First-principles data

At the DFT (r2SCAN) level, an Ag_Mg center in cubic MgZn3Se4 (P-43m) (ordered phase of the alloy) shows a Q_Bader(Ag), q = -1 of 0.29 e.
At the DFT (r2SCAN) level, an Ag_Hf center in tetragonal hafnium orthosilicate (I41/amd) (remark: this charge state isn't settled) shows a Q_Bader(Ag), q = +1 of 1.48 e, a Q_Bader(Ag), q = 0 of 1.47 e, a Q_Bader(Ag), q = -1 of 1.38 e, a Q_Bader(Ag), q = -2 of 1.20 e and a Q_Bader(Ag), q = -3 of 0.74 e.
At the DFT (r2SCAN) level, an Ag_Hf center in hafnium zirconate (P-1) (ordered phase of the alloy) shows a Q_Bader(Ag), q = +1 of 1.23 e, a Q_Bader(Ag), q = -1 of 1.24 e, a Q_Bader(Ag), q = -2 of 1.04 e and a Q_Bader(Ag), q = -3 of 0.70 e.
According to r²SCAN+rVV10, a top Ag atom (originally bonded to 4 Cl) carrying 1 HCOO (the surface has 1 Cl fewer) on AgCl surface with (100) orientation (cell area 1.81 nm²) (remark: the whole slab distorted, so it may not be the real surface) has a Bader charge on Ag of 0.58 e, a summed ligand Bader charge of -0.68 e, a Δz of the Ag atom (positive outward) of -0.01 Å, a minimum Ag-surface bond length of 2.51 Å and a number of surface bonds retained by the Ag atom of 3.
At the r²SCAN+rVV10 level, an Ag_Bi center in monoclinic BiSbTe3 (P2/m) (ordered phase of the alloy) shows a Q_Bader(Ag), q = -2 of 0.13 e.
According to DFT (r2SCAN), an Ag_C center in orthorhombic silicon carbodiimide nitride (Aea2) (remark: this charge state isn't settled) has a Q_Bader(Ag), q = +2 of 0.68 e and a Q_Bader(Ag), q = 0 of 0.75 e.